First-principles data

PrNiH3 in Cmcm, compare: mixture by DFT (PBEsol) (remark: 4f moments left out) → maximum local magnetic moment (PBEsol) 0.37 Bohr magnetons